Simulation summary

Hf-Pd-Au compound HfPd₄Au₅ (P1̄) by r2SCAN meta-GGA -> volume 16.6 Å³ per atom
ZrAu6Al2 (P-3m1) by r2SCAN meta-GGA -> volume 17.8 Å³ per atom
terbium yttrium sulfide Tb₃YS₆ (R3̄) by r2SCAN+rVV10 -> volume 25.7 Å³ per atom
Ca-Sc-Au-Zn compound CaSc₂Au₄Zn (R3̄m) by r2SCAN meta-GGA -> volume 19.8 Å³ per atom